Computed values

H interstitial in amorphous In-Ga-Zn-O (In:Ga:Zn = 3:1:2), averaged over samples
functional: DD-PBE0 + transition-state theory with r²SCAN prefactors
remark: a learned potential made the glass; the activation energy is too high, to judge by measurements
log₁₀(D / cm² s⁻¹) at 100 °C for EF = E_CBM, including trapping at q = -1: -17.6

H interstitial in amorphous In-Zn-O (In:Zn = 2:1), 168-atom cell, configuration 6
functional: HSE06 (relaxed in HSE06) + transition-state theory with r²SCAN prefactors
remark: a learned potential made the glass; the activation energy is too high, to judge by measurements; the highest saddle's energy is only estimated; corrected for the glass's own relaxation
log10 D (cm²/s) at 100 °C, q = +1: -14.3
log10 D (cm²/s) at 200 °C, q = +1: -11.7
log10 D (cm²/s) at 300 °C, q = +1: -10.1
log10 D (cm²/s) at 400 °C, q = +1: -8.9

interstitial H in amorphous In-Ga-Zn oxide (In:Ga:Zn = 1:4:1), mean over samples
functional: HISS + transition-state theory with r²SCAN prefactors
remark: a learned potential made the glass; the activation energy is too high, to judge by measurements
log10 D (cm²/s) at 100 °C, q = +1: -21.2
log10 D (cm²/s) at 200 °C, q = +1: -17.0

interstitial H in amorphous Ga-Zn oxide (Ga:Zn = 5:1), 174-atom sample no. 6
functional: DD-PBE0 + transition-state theory with r²SCAN prefactors
remark: a learned potential made the glass; the activation energy is too high, to judge by measurements
log₁₀(D / cm² s⁻¹) at 100 °C for EF = E_CBM, including trapping at q = -1: -30.1
log₁₀(D / cm² s⁻¹) at 200 °C for EF = E_CBM, including trapping at q = -1: -24.0
log₁₀(D / cm² s⁻¹) at 300 °C for EF = E_CBM, including trapping at q = -1: -19.9
log₁₀(D / cm² s⁻¹) at 400 °C for EF = E_CBM, including trapping at q = -1: -17.0